At the DFT (r2SCAN) level, Ru₆NbTi₅ (space group Immm) shows a lattice parameter a of 4.360 Å, a b-axis lattice constant of 6.166 Å and a lattice parameter c of 13.07 Å. At the hybrid DFT (HSE06) level, PtBiSe (space group P213) shows an electronic DOS in a window of about ±0.4 eV centered on the Fermi energy of 0.361 states/eV per atom. At the HISS level, a (110) film of Rh5Ni (about 8 Å thick ({100} on the underlying cubic axes), with Co for the outermost Ni) (remark: doubtful) shows a work function Φ of 4.44 eV. According to r2SCAN+rVV10, a substitutional Os impurity at the Fe site (next to 8 Fe) in D03 GaFe₃ (sublattice concentration 1/24) has a substitutional energy of 0.84 eV. At the r2SCAN+D4 level, the (0001) surface of Mg2Ga (space group P63/mmc) (14.4 Å film) shows a work function Φ of 3.86 eV. According to DFT (r2SCAN), GaIn₃As₃P (space group P4/mmm) has an electronic DOS in a window of about ±0.4 eV centered on the Fermi energy of 0.482 states/eV per atom. At the DFT (PBEsol) level, the neutral Se vacancy in NpAsSe (space group P4/nmm) (24-atom host supercell) shows an electronic DOS in a window of about ±0.4 eV centered on the Fermi energy of 2.023 states/eV per atom, a degree of spin polarisation around EF of 89.28 %, a total spin moment per cell of 30.52 μB and a maximum spin magnetic moment on a single atom of 3.471 μB. At the MACE-MPA-0 (machine-learned potential) level, a (100)-oriented SnCuAg₂Te₄ surface (space group I-42m) (t_film = 12.2 Å) shows a surface formation energy of 0.35 J/m2. At the LAK level, the neutral Te vacancy in Ca₃NTe (space group Pm-3m) (40-atom host supercell) shows an electronic DOS in a window of about ±0.4 eV centered on the Fermi energy of 0.337 states/eV per atom. According to HSEsol, a (010)-oriented ZrCa₂O₄ surface (space group Pbam) (t_film = 14.7 Å) has a calculated band gap Eg of 4.75 eV. According to DFT (r2SCAN), Cu₄Ag₄PtRu₅ (space group P-1) has an electronic DOS in a window of about ±0.4 eV centered on the Fermi energy of 0.843 states/eV per atom, a shear modulus (VRH average) of 68.87 GPa, an E_Hill of 182.3 GPa, a maximum phonon frequency at Γ (simulation cell) of 266.3 1/cm, a mixing energy relative to Pt₃Ag₂Cu₂ and Ru₃Ag₂Cu₂ in the C2/m structure of 12.27 meV atom⁻¹ and a Poisson's ratio νH in the Hill approximation of 0.324. According to DFT (PBEsol), Nb substituting for Ti in Mg2TiIr5B2 (space group P4/mbm) (1 in 4) (remark: doubtful) has a substitutional energy of 1.06 eV.